Calculated properties

| Formula | Symmetry | Case | experimental value | Theory | Remark | Result |
|---|---|---|---|---|---|---|
| InGaAl2N4 | I-42m | - | - | r²SCAN | - | unit-cell edge length a 4.564 angstrom; cell parameter along the c axis 9.059 angstrom |
| RhHfSi | Pnma | - | - | PBEsol | - | cell volume per atom 15 A^3/atom |
| Al2NiPt2Ru3 | P4/mmm | - | - | r²SCAN | - | density of states within about 0.4 eV of the Fermi energy 0.891 states/eV per atom |
| (0 0 1) monoclinic wolframite-type cupric tungstate surface | P2/c | 5.0 Å film | bulk CuWO4 (P-1): band gap = 2.25 eV | AM05 | not the ground state; doubtful: the smearing may have much effect on the result | calculated VBM–CBM gap 0.0 eV |
| Zr2PbC | P63/mmc | - | - | HSE06 | - | density of states within about 0.2 eV of the Fermi energy 0.350 states/eV per atom |
| Ni2TaHf3 | Fmm2 | - | - | HSE06 | - | density of states within about 0.2 eV of the Fermi energy 0.591 states/eV per atom |
| Cu5Au6 | Immm | - | - | PBEsol | - | density of states within about 0.4 eV of the Fermi energy 0.282 states/eV per atom; VRH shear modulus G 39.23 GPa; Young's modulus E in the Hill approximation 108.4 GPa; polycrystalline Poisson's ratio ν (Hill average) 0.382; polycrystalline longitudinal sound velocity 3.678 km s⁻¹; polycrystalline transverse sound velocity 1.610 km s⁻¹ |
| (1 1 0) CoRhTi4 surface | P4/mmm | 8.5 Å film | - | SevenNet-l3i5 (machine-learned potential) | - | surface formation energy 1.6 J/m^2 |
| Cu2Au3Ge | P4/mmm | Pb_Ge defect, 1 in 4 | - | HSE06 | - | substitution energy E_sub -0.1 eV |
| Y3CBi | P63/mmc | (10-10) surface, 11.7 Å film | - | MVS | - | density of states within about 0.2 eV of the Fermi energy 0.768 states/eV per atom |
| Ac4O4BrCl3 | I4mm | - | - | r²SCAN | - | mean clamped-ion dielectric constant 3.841; static refractive index n(0) averaged over directions 1.960; n_e − n_o -0.036 |
| TaWVC3 | P3m1 | - | - | PET-OMAD-S (machine-learned potential) | - | cell volume per atom 10 A^3/atom |
| InAl4P2As3 | I-4m2 | Zn substituting for In, 1 in 5 | - | HSE06 | - | calculated largest E_g near the Fermi energy 1.702 eV; calculated occupied-unoccupied gap 0.000 eV; net spin magnetisation per cell 1 μB; highest spin magnetic moment among all atomic sites 0.071 μB |
| Al2WTi3C2 | P3m1 | V_C× defect (next to 6 Ti), 32-atom cell, from the pure elements | - | LDA | doubtful: it includes the strain energy of another functional's geometry | energy of formation 3.1 eV |
| (1 0 0) Au2SrSiSe4 surface | I222 | 13.1 Å film | - | PBEsol | - | ionization potential (IP) 5.2 eV |
| W3NbS3Se5 | Pm | V_Se× defect (site 1 of 5), 24-atom cell | - | rev-vdW-DF2 | doubtful: the average over energy may be far from the value at the Fermi level itself, and can even change the other way | density of states within about 0.4 eV of the Fermi energy 0.182 states/eV per atom |
| Cu3YMg3 | - | slab cut parallel to the (0001) plane, about 9 Å thick (on the ordered crystal's own axes), with Cd for the outermost Mg | - | r²SCAN | - | work function 3.9 eV |
| Mg4GaSn | P4/mmm | (101) surface, 3.8 Å film | - | HISS | - | work function 3.8 eV |
| (1 0 1) AuZr4Ge surface | P4/mcc | 8.4 Å film | - | SCAN+rVV10 | doubtful: it includes the strain energy of another functional's geometry | surface formation energy 2.0 J/m^2 |
| Ruddlesden-Popper Sr3Fe2O6 | I4/mmm | Mn substituting for Fe, 1 in 8 | - | PBEsol | not the ground state | substitution energy E_sub -1.0 eV |
| TaScMgO5 | Amm2 | F_O defect (site 2 of 6), 1 in 30 | - | PBEsol | - | substitution energy E_sub 1.8 eV |
| Al6CuNi2Pt3 | Cmmm | V_Al× defect (next to 6 Al, 4 Ni and 4 Pt), 24-atom cell, from the pure elements | - | r²SCAN | - | energy of formation 1.9 eV |
| Ru2AlP | Cmcm | - | - | r2SCAN+rVV10 | - | formation energy from the elements -0.7 eV/atom |
| ZnCd6Se3Te4 | P1 | - | - | HSE06 | - | calculated largest E_g near the Fermi energy 1.370 eV; calculated occupied-unoccupied gap 1.370 eV |